DFT results

| Crystal | System | Method | Remark | Result |
|---|---|---|---|---|
| a-InGaZnO₄ | Zn atom (bonded to 4 O; 3.41 Å from the defect) at an O vacancy holding two H (charge 0; as two H on metals; the missing O was bonded to 2 In, 1 Ga and 1 Zn; nearest metals Ga at 2.1 Å, In at 2.2 Å, Zn at 2.3 Å, In at 2.5 Å and Zn at 3.2 Å) | r2SCAN meta-GGA | not checked against measurements; a learned potential made the glass; with the core hole its sign may differ | Zn 1s BE shift (initial state only) vs. mean Zn BE of the defect-free film -0.28 eV; defect-induced initial-state shift in the Zn 1s binding energy of the same atom 0.06 eV |
| OH-terminated amorphous SiO₂ (4.1 OH nm⁻²) | reaction O-H* + Ru(EtCp)2 → O-Ru(EtCp)* + EtCpH (Ru(EtCp)2 = bis(ethylcyclopentadienyl)ruthenium) at a full inhibitor layer of butanoic acid (bound by nPrCOOH + OH* → C4H7O2* + H2O; 3.4 per nm²), less one molecule per cell,, 1.45 nm² cell, gas at 10 Pa | transition-state theory on rev-vdW-DF2//r2SCAN+rVV10 | not checked against measurements; one patch of a glass that a learned potential made; the separated products may be too high; the slab has a lower form; with estimated vibrations | E_A (Arrhenius) for volatile product desorption at 250 °C 1.00 eV; log10 of the desorption rate constant of the gaseous product in s⁻¹ at 250 °C 8.1 |